DFT results

When Mn₃FeB₄ (Pm) is calculated with r2SCAN, the mean bond length at the Mn site for 7-fold coordination is 2.175 angstrom.